Calculated properties

With HSEsol, we obtain for CsAu3S2 (space group P63/mmc) a formation energy per atom of -0.47 eV per atom.

With r2SCAN+U, we obtain for Cs3Fe4O8 (space group P-4) a formation energy per atom of -1.66 eV per atom.

With DFT (PBE), we obtain for LiIrB (space group Fddd) a crystallographic density D_x of 9.44 g cm⁻³, an atomisation energy per atom of 5.52 eV per atom and a total density of states (TDOS) at E_F of 0.09 per eV per atom.

Calculations on CaLu2O4 (space group Pnma) with r2SCAN meta-GGA yield a crystallographic density D_x of 8.20 g cm⁻³, an energy relative to competing phases of 32 meV per atom and an atomisation energy per atom of 6.80 eV per atom. Measurements on CaLu2O4 (Pnma) find a density of 8.09 g/cm³ (CaFe2O4 type, single crystal, X-ray diffraction).